{"formula": "Ca3BiO6", "sg": "R-3", "case": "neutral Bi vacancy (site 2 of 2), 40-atom cell, from the pure elements", "xc": "PBEsol", "remark": "doubtful: two programs disagree under PBEsol", "defect formation energy [eV]": 3.67}
{"formula": "Sr₂CaPbS₄", "sg": "P2/m", "case": "neutral calcium-on-strontium antisite (CaSr) (site 1 of 2), 32-atom cell, chemical potentials of the pure elements", "xc": "LDA", "remark": "doubtful: it includes the strain energy of another functional's geometry", "defect formation energy [eV]": 0.13}
{"formula": "BeZnSeTe", "sg": "Pmm2", "case": "neutral beryllium-on-tellurium antisite (BeTe), 32-atom cell, chemical potentials of the pure elements", "xc": "PBEsol", "defect formation energy [eV]": 4.07}
{"formula": "IrCuO₄", "sg": "I4₁md", "case": "neutral iridium vacancy (VIr), 24-atom cell, chemical potentials of the pure elements", "xc": "MACE-MPA-0 (machine-learned potential)", "defect formation energy [eV]": 5.99}
{"formula": "MgSc₂Hf", "sg": "R3̄m", "case": "neutral magnesium vacancy (VMg), 36-atom cell, chemical potentials of the pure elements", "xc": "PET-MAD-S 1.6 (machine-learned potential)", "defect formation energy [eV]": 1.28}
{"formula": "La₂Pd₃InSn₄", "sg": "P4̄m2", "case": "neutral palladium vacancy (VPd) (5-fold site), 30-atom cell, chemical potentials of the pure elements", "xc": "WC", "remark": "doubtful: it includes the strain energy of another functional's geometry", "defect formation energy [eV]": 1.13}
{"formula": "Ca₂Ir₄Ga₃Sn", "sg": "P4̄m2", "case": "neutral calcium-on-gallium antisite (CaGa) (4-fold site), 30-atom cell, chemical potentials of the pure elements", "xc": "PBEsol", "defect formation energy [eV]": 0.61}
{"formula": "ordered TaMoS₂.₅Se₁.₅", "sg": "P3m1", "case": "neutral sulfur-on-selenium antisite (SSe) (site 2 of 3), 48-atom cell, chemical potentials of the pure elements", "xc": "LDA", "remark": "doubtful: it includes the strain energy of another functional's geometry", "defect formation energy [eV]": -0.65}